DFT results

The reaction acetone → C3H5O* + H* (by C-H scission, on the surface's metal atoms) on pristine (100) surface of TiN (1.16 nm² supercell) was studied in RPBE//r²SCAN+rVV10 (remark: r2SCAN+rVV10 missed its lab check on barriers), where its activation barrier (from the adsorbed state) equals 0.92 eV and its transition-state energy (relative to the separated reactants) equals 0.93 eV.
Within ωB97M-V//r²SCAN+rVV10, the reaction Si-H* + Hf(NEtMe)4 → Si-Hf(NEtMe)3* + HNEtMe (Hf(NEtMe)4 = tetrakis(ethylmethylamido)hafnium) on silicon (100) surface, 2×1 dimer reconstruction, with one hydrogen atom on each dimer atom (1.18 nm² supercell) (remark: r2SCAN+rVV10 missed its lab check on barriers; crowded by its periodic images) is found to have an activation barrier (from the adsorbed state) of 0.85 eV and a transition-state energy (relative to the separated reactants) of -0.15 eV.
The etch step (*Ge)2(*GeCl)GeCl + HF(g) → (*Ge)2GeClF + *GeHCl (HF breaking the Ge-Ge dimer bond) on Ge(100)-(2×1), with one Cl on each dimer atom (1.28 nm² cell) was studied in HSE06-D3(BJ)//r²SCAN+rVV10 with a ωB97M-V cluster correction (remark: r2SCAN+rVV10 missed its lab check on barriers), where its activation barrier (from the adsorbed state) equals 1.57 eV, its transition-state energy (relative to the separated reactants) equals 1.38 eV, its reverse barrier equals 1.07 eV and its overall barrier (largest rise from any state to a later one) equals 1.57 eV.
Within optB88-vdW//r²SCAN+rVV10, the reaction O-H* + Ru(tmm)(CO)3 → O-Ru(CO)3(tmm·H)* (Ru(tmm)(CO)3 = tricarbonyl(trimethylenemethane)ruthenium) at a full inhibitor layer of (dimethylamino)trimethylsilane (bound by SiMe3(NMe2) + H* → SiC3H9* + C2H7N; 2.7 per nm²), less one molecule per cell, on amorphous MoO3 with an OH density of 4.1 nm⁻², as a model of native Mo oxide (1.46 nm² supercell) (remark: not checked against measurements; a structure isn't fully relaxed; from a constrained structure, not a true saddle; one patch of a glass that a learned potential made) is found to have an activation barrier (from the adsorbed state) of 0.76 eV.
Within RPBE//r²SCAN+rVV10, the etch step CH3Cl(g) → CH3 (on 1 Ir) + Cl (on 1 Ir) (CH3Cl breaking its C-Cl bond) on bare IrO2(110) (1.20 nm² cell) (remark: not checked against measurements; its electronic state is in doubt) is found to have an activation barrier (from the adsorbed state) of 1.15 eV, a transition-state energy (relative to the separated reactants) of 0.57 eV and a reverse barrier of 2.03 eV.
The reaction MeOH → OMe* + H* (dissociative adsorption) on Mo(110), with half a layer of O in threefold hollows (2×1) (1.12 nm² cell) was studied in RPBE//r²SCAN+rVV10 (remark: r2SCAN+rVV10 missed its lab check on barriers), where its activation barrier (from the adsorbed state) equals 0.40 eV, its transition-state energy (relative to the separated reactants) equals 0.33 eV and its reverse barrier equals 0.34 eV.
The reaction Zn(CH3)2(g) → ZnCH3* + CH3* (dissociative adsorption; ZnCH3 goes to the P atom and CH3 to the In atom) at two bonded surface atoms (bare In and bare P) on clean InP (110) facet (1.47 nm² surface cell) was studied in RPBE//r²SCAN+rVV10 (remark: r2SCAN+rVV10 missed its lab check on barriers), where its activation barrier (from the adsorbed state) equals 0.08 eV, its transition-state energy (relative to the separated reactants) equals 0.40 eV, its reverse barrier equals 0.76 eV and its overall barrier (largest rise from any state to a later one) equals 0.40 eV.
Within r²SCAN+rVV10, the reaction O-H* + MoO2Cl2 → O-MoO2Cl* + HCl on amorphous WO3, OH coverage 4.1 nm⁻² (native WOx model) (1.46 nm² supercell) (remark: this method missed its lab check on barriers; a lower path may exist; one patch of a glass that a learned potential made; other bonds change too) is found to have an activation barrier (from the adsorbed state) of 0.47 eV and a transition-state energy (relative to the separated reactants) of -0.29 eV.
The etch step *ZrBr + HBr(g) → *ZrBr-Br + H (on 1 O) (HBr splitting its H-Br bond; once the site has reacted with 1 HBr) on clean m-ZrO2(-111) (1.33 nm² surface cell) was studied in r²SCAN+rVV10 (remark: not checked against measurements; a barrierless path may exist; a higher saddle may lie on the way; the saddle covers only a later part of the step), where its activation barrier (from an intermediate) equals 0.32 eV and its transition-state energy (relative to the separated reactants) equals -0.43 eV.
Within rev-vdW-DF2//r²SCAN+rVV10, the reaction iPrOH → OiPr* + H* (by O-H scission; iPrOH = isopropanol) on OH-terminated amorphous HfO2 (6.7 OH nm⁻²) (1.19 nm² supercell) (remark: r2SCAN+rVV10 missed its lab check on barriers; one patch of a glass that a learned potential made) is found to have an activation barrier (from the adsorbed state) of 0.50 eV and a transition-state energy (relative to the separated reactants) of -0.55 eV.
The reaction Br* + H* → HBr(g) (recombinative desorption) at the two atoms of one dimer (Si-Br and Ge-H) on otherwise H-covered Si(001)-2×1 (2.36 nm² cell) was studied in ωB97M-V//r²SCAN+rVV10 with a CCSD(T) cluster correction (remark: r2SCAN+rVV10 missed its lab check on barriers; no saddle was found), where its activation barrier equals 2.80 eV.
The reaction SiH3* + H* → SiH2* + H2(g) (elimination from an adsorbed fragment; the group's H leaves with the other site's H, and its Si atom bonds to that site) at two neighbouring top atoms (Si-SiH3 and Si-H) on (0001)-oriented 4H-SiC with an otherwise H-saturated surface (0.98 nm² supercell) was studied in HSE06-D3(BJ)//r²SCAN+rVV10 with a CCSD(T) cluster correction (remark: not checked against measurements), where its activation barrier equals 3.37 eV and its reverse barrier (from the adsorbed products) equals 1.79 eV.
The reaction HfCpCl3 → C5H4Cl3Hf* + H* (by C-H scission; HfCpCl3 = trichloro(cyclopentadienyl)hafnium) on clean (110) surface of tungsten (1.13 nm² supercell) was studied in RPBE//r²SCAN+rVV10 (remark: r2SCAN+rVV10 missed its lab check on barriers; a lower path may exist; the adsorbed molecule has a nearly broken bond), where its activation barrier (from the adsorbed state) equals 0.78 eV.
Within r²SCAN+rVV10, the reaction AcOH → OAc* + H* (by O-H scission; AcOH = acetic acid) on clean (0001) surface of cobalt (0.84 nm² supercell) (remark: this method missed its lab check on barriers) is found to have an activation barrier (from the adsorbed state) of 0.25 eV and a transition-state energy (relative to the separated reactants) of -0.61 eV.
Within ωB97M-V//r²SCAN+rVV10, the reaction O-H* + SiMe3Cl → O-SiMe3* + HCl (first ligand exchange) on hydroxylated α-Al2O3(0001), with 15.3 bridging OH per nm² (1.37 nm² cell) (remark: r2SCAN+rVV10 missed its lab check on barriers; a lower path may exist) is found to have an activation barrier (from the adsorbed state) of 1.77 eV, a transition-state energy (relative to the separated reactants) of 1.22 eV and an overall barrier (largest rise from any state to a later one, desorption included) of 1.77 eV.
Within rev-vdW-DF2//r²SCAN+rVV10, the reaction Mg (adatom) + Ga (top layer) → Mg (top layer) + Ga (adatom) (an adatom's exchange into the top layer) on clean GaAs(110) (1.35 nm² cell) (remark: not checked against measurements) is found to have an activation barrier of 0.98 eV and a reverse barrier of 0.85 eV.
Within r²SCAN+rVV10, the reaction C4H9S* → C4H9* + S* at a full inhibitor layer of butanethiol (bound by BuSH → C4H9S* + ½ H2; 6.1 per nm²) on clean (111) surface of copper (1.48 nm² supercell) (remark: this method missed its lab check on layers' densities and losses) is found to have an activation barrier of 1.55 eV.
The etch step (*NH)2(*O)SiF + CH3F(g) → (*NH)(*O)SiF2 + *NH(CH3) (CH3F breaking the Si-N back bond; NH in place of two of the site's O neighbours) on SiO2(101) (α-cristobalite) with a surface hydroxyl density of 4.9 nm⁻² in the form of single silanols (1.63 nm² surface cell) was studied in ωB97M-V//r²SCAN+rVV10 (remark: r2SCAN+rVV10 missed its lab check on barriers; a lower path may exist), where its activation barrier (from the adsorbed state) equals 3.21 eV, its transition-state energy (relative to the separated reactants) equals 2.73 eV and its reverse barrier (from an intermediate) equals 2.88 eV.
Within RPBE//r²SCAN+rVV10, the reaction SiH3CH3(g) → SiH2CH3* + H* (dissociative adsorption; SiH2CH3 goes to the As atom and H to the Si atom) at the two atoms of one dimer (bare Si and bare As) on clean Si(001)-(2×1) surface (2.36 nm² surface cell) (remark: r2SCAN+rVV10 missed its lab check on barriers) is found to have an activation barrier (from the adsorbed state) of 0.68 eV, a transition-state energy (relative to the separated reactants) of 0.64 eV and a reverse barrier of 1.35 eV.
Within rev-vdW-DF2//r²SCAN+rVV10, the etch step *RhF + *F → RhF2(g) (the Rh is an adatom, and takes F from the terrace) on Rh(111) with a terrace F coverage of 4.0 nm⁻² (0.99 nm² surface cell) (remark: not checked against measurements; its electronic state is in doubt; r2SCAN+rVV10's magnetism here may be an artefact; the saddle may be that of another motion) is found to have an activation barrier of 0.19 eV and a reverse barrier (from the adsorbed products) of 0.50 eV.
The reaction NH3(g) + CH3* → NH2* + CH4(g) (exchange with a surface group; the molecule's H atom bonds to the surface group's C atom, and the rest of the molecule stays on the surface) at a surface Al atom next to N on otherwise clean (10-10)-oriented GaN surface (with an H-terminated N neighbour, 1.32 nm² supercell) was studied in HSE06-D3(BJ)//r²SCAN+rVV10 (remark: not checked against measurements), where its activation barrier (from the adsorbed state) equals 1.40 eV, its transition-state energy (relative to the separated reactants) equals -0.32 eV and its reverse barrier (from the adsorbed products) equals 0.76 eV.
The etch step HF(g) → F (on 1 In) + H (on 1 As) (HF splitting its H-F bond, starting over In and As) on In0.5Ga0.5As(110) (clean surface) (1.46 nm² surface cell) was studied in RPBE//r²SCAN+rVV10 (remark: not checked against measurements; the alloy is an ordered stand-in), where its activation barrier (from the adsorbed state) equals 0.36 eV, its transition-state energy (relative to the separated reactants) equals 0.10 eV and its reverse barrier equals 0.29 eV.
The etch step *Al + *NH2 + HF(g) + HF(g) → *Al-F + HF(g) + NH3(g) (HF turning NH2 into NH3, with a second HF as the proton's relay) on AlN(0001) with a mixed 3:1 NH2:NH3 termination covering all outermost Al atoms (1.00 nm² surface cell) was studied in r²SCAN+rVV10 (remark: not checked against measurements; a higher saddle may lie on the way; the polar slab has an unscreened field; the saddle covers only a later part of the step), where its activation barrier (from the start of the path) equals 1.75 eV and its transition-state energy (relative to the separated reactants) equals 0.01 eV.
Within HSE06-D3(BJ)//r²SCAN+rVV10, the reaction Sb (second layer) + Ge (top layer) → Sb (top layer) + Ge (second layer) (direct exchange between the top two layers; the two bonded atoms swap places directly, with no adatom or vacancy to help) on clean Ge(001)-(2×1) surface (2.56 nm² surface cell) (remark: not checked against measurements; a bare dimer is flat rather than buckled in some state; its electronic state is in doubt; the reference surface relaxed to a lower form) is found to have an activation barrier of 1.51 eV, a reverse barrier of 2.04 eV and an overall barrier (largest rise from any state to a later one) of 1.51 eV.
Within PBE0-D3(BJ) on r²SCAN+rVV10 geometries, the reaction Si-O + NH3 → Si-NH2 + H-O of one molecule with one Si-O bond in amorphous SiO_x (x = 1.75) in a supercell of composition Si40O70 (avg. over 3 typical bond sites) (remark: barely checked against measurements; the glass is a bond-switching model; probably about 0.2 eV too low, to judge by coupled cluster on molecules; at some sites the attacked bond doesn't fully break; at some sites it includes the molecule's move from another atom, where it may react more easily) is found to have an activation barrier (from the molecule's lowest state beside the bond) of 2.25 eV.
The etch step (*N)2(*NH)ZrF + H2O(g) → (*N)2ZrF(OH)···*NH2 (H2O adding across the Zr-N back bond (to *NH); Zr in place of the reacting Si atom; the site also has a dative bond to *NH) on β-Si3N4(0001) with 6.0 × 10¹⁴ NH2/cm² and 6.0 × 10¹⁴ NH/cm² (1.50 nm² surface cell) was studied in rev-vdW-DF2//r²SCAN+rVV10 (remark: r2SCAN+rVV10 missed its lab check on barriers), where its activation barrier (from the adsorbed state) equals 0.43 eV, its transition-state energy (relative to the separated reactants) equals -0.23 eV and its reverse barrier equals 0.74 eV.
Within rev-vdW-DF2//r²SCAN+rVV10, the ligand transfer O* + SF4 → O-SF3* + F*, which hands F to a top In atom (originally bonded to 5 O) on bare bixbyite In2O3(111) (1.78 nm² cell) (remark: not checked against measurements; a lower path may exist; the ligand ends on another atom) is found to have an activation barrier (from the adsorbed state) of 0.16 eV, a transition-state energy (relative to the separated reactants) of -0.62 eV and an overall barrier (largest rise from any state to a later one) of 0.16 eV.
Within rev-vdW-DF2//r²SCAN+rVV10, the reaction Cl* + H* → HCl(g) (recombinative desorption) at the two atoms of one dimer (Si-Cl and Si-H) on otherwise clean 2×1 Si0.25Ge0.75(001) (2.51 nm² surface cell) (remark: r2SCAN+rVV10 missed its lab check on barriers; a lower path may exist; no saddle was found; one random arrangement of the alloy) is found to have an activation barrier of 2.56 eV.
Within RPBE//r²SCAN+rVV10, the reaction GaCl3(g) + NH2* → NH(GaCl2)* + HCl(g) (exchange with a surface group; the two bonds swap partners) at a surface Ga atom on otherwise H-covered GaN(0001) (H on three top atoms in four, a neighbouring Ga bears H, 1.05 nm² cell) (remark: not checked against measurements; the surface rearranged as it relaxed) is found to have an activation barrier (from the adsorbed state) of 1.71 eV, a transition-state energy (relative to the separated reactants) of 0.44 eV, a reverse barrier (from the adsorbed products) of 0.09 eV and an overall barrier (largest rise from any state to a later one, desorption included) of 1.71 eV.
Within r²SCAN on r²SCAN+rVV10 geometries, the reaction Si-CH3 + H2O → Si-OH + CH4 of one molecule with one Si-CH3 bond in organosilicate glass (SiCOH) in porous form (methyl:Si = 2:3, cell formula Si27C18O45H54) (via the lowest-energy TS located among the bonds studied) (remark: barely checked against measurements; the glass is a bond-switching model; probably about 0.2 eV too low, to judge by coupled cluster on molecules) is found to have an activation barrier (from the molecule's lowest state beside the bond) of 1.95 eV.
Within r²SCAN+rVV10, the reaction N-H* + SiH3Me → N-SiH2Me* + H2 (SiH3Me = methylsilane) on amorphous Si2N2O with surface coverages of 1.7 nm⁻² for NH2, 3.4 nm⁻² for OH and 3.4 nm⁻² for NH (1.18 nm² supercell) (remark: this method missed its lab check on barriers; its edge-sharing tetrahedra may be unusually reactive; one patch of a glass that a learned potential made; the slab has a lower form) is found to have an activation barrier (from the adsorbed state) of 1.53 eV and a transition-state energy (relative to the separated reactants) of 1.14 eV.
The reaction RuCp2 → Ru(C5H5)* + C5H5* (RuCp2 = bis(cyclopentadienyl)ruthenium) on Cu2O(100) with 5.6 bridging OH per nm² (a model of copper's native oxide) (1.43 nm² cell) was studied in optB88-vdW//r²SCAN+rVV10 (remark: r2SCAN+rVV10 missed its lab check on barriers), where its activation barrier (from the adsorbed state) equals 2.62 eV and its transition-state energy (relative to the separated reactants) equals 1.76 eV.